First-principles data

According to derived from perturbation theory for the dielectric response (r2SCAN), SiOS (Cmc21) has a Δn (in-plane) of 0.368.